- orthorhombic PbSe3 in Pnma, P-for-Se substitution (PSe) (2-fold site), 1 in 24: PBEsol calculated energy gap between occupied and unoccupied states 0.000 eV
- monoclinic In3GaAs4 in Cm, Al-for-Ga substitution (AlGa) (site 1 of 2), 1 in 6: HSE06 (remark: doubtful: it includes the strain energy of another functional's geometry) energy of substitution -0.35 eV
- BiNbO4 in P-1, In substituting for Bi (7-fold site), 1 in 4: AM05 (remark: doubtful: it includes the strain energy of another functional's geometry) energy of substitution -0.32 eV
- tetragonal La2AgAl7 in P-4m2, Sn-for-Al substitution (SnAl) (site 2 of 5), 1 in 28: HSE06 energy of substitution 0.59 eV